Compound; Case; Functional; Remark; Net spin on all the As atoms [electrons]; Net spin on all the Ga atoms [electrons]; Net spin on all the N atoms [electrons]; Net spin on all the Se atoms [electrons]
cubic gallium arsenide; N replacing As neighboring Se replacing As, q = 0, S = 1/2, approximate Cs symmetry; r²SCAN on HSE06 geometries; "this charge is never the stable one; the cell is far too small for this state"; 0.38; 0.54; 0.07; 0.02